Computed values

Calculations on Hf2ScPt2Ag3 (Amm2) with rev-vdW-DF2 (remark: doubtful: it includes the strain energy of another functional's geometry) yield a Sc3Pt2Ag3–Hf3Pt2Ag3 mixing energy (P-62m endmembers as reference) of -5.557 meV atom⁻¹.